Within HISS, Hf-on-In substitutional defect near the amorphous HfO2/amorphous In2O3 heterointerface (6-coordinated site (all O) in amorphous In2O3, 6.6 Å away from interface 1) (remark: one site in one model; shallow levels aren't counted) is found to have a most stable charge state over the full EF range of the a-In2O3 bandgap of 1 e.